Calculated properties

LAK on r²SCAN geometries run on a-InGaZnO4 model prepared by cooling at 270 K/ps, O atom (neighbours Zn at 1.87 Å (which has 4 O), Zn at 1.94 Å (5 O), Zn at 2.01 Å (5 O), Ga at 2.06 Å (4 O); 3.72 Å from the defect) at interstitial H (charge -1; as H on metal; nearest metals Ga at 1.7 Å, In at 2.3 Å, Ga at 2.5 Å, Ga at 2.6 Å and Zn at 3.1 Å) (remark: such values missed their lab check; a learned potential made the glass; usually not the lowest form at this charge) finished: NQCC C_Q for ¹⁷O = -1.86 MHz, EFG asymmetry parameter η = 0.32
r2SCAN meta-GGA run on Si [Fd-3m], Pt on Si's site at the 90° Shockley partial, Burgers vector 1/6⟨112⟩, line along ⟨110⟩, glide plane (111), core structure: glide set, with the double-period reconstruction, one defect per 15.4 Å of line (remark: this method missed its lab check) finished: dislocation binding energy of the defect with charge 0, positive if attractive = 1.09 eV, dislocation binding energy of the defect with charge -1, positive if attractive = 1.16 eV
harmonic transition-state theory on rev-vdW-DF2 run on dissociation of adsorbed CCHCHO into adsorbed CCHCO and H on Ir(111) (remark: this method missed its lab check on barriers) finished: base-10 logarithm of the forward reaction rate constant in s⁻¹ at 200 °C = 7.9, base-10 logarithm of the forward reaction rate constant in s⁻¹ at 300 °C = 8.9, base-10 logarithm of the forward reaction rate constant in s⁻¹ at 400 °C = 9.6, log₁₀(k_−1/s⁻¹), reverse step, per site with θ = 1 for each reacting adsorbate, T = 300 °C = 6.5
PBEsol on HSE06 geometries run on quartz (SiO2) [P3221, no. 154], complex of a P atom occupying a Si lattice site and a H interstitial defect, charge -1, spin 1/2, about C1 symmetry, nucleus: O with 2 Si at 1.61 Å, 3.78 Å from the atom with the most spin (remark: this charge is never the stable one) finished: isotropic hyperfine interaction with the oxygen-17 nucleus = -7.93 MHz, axial component of the ¹⁷O hyperfine tensor, (A∥ − A_iso)/2 = -0.53 MHz, ¹⁷O C_Q = -5.19 MHz, net spin within the atom's Voronoi cell = 0.016 electrons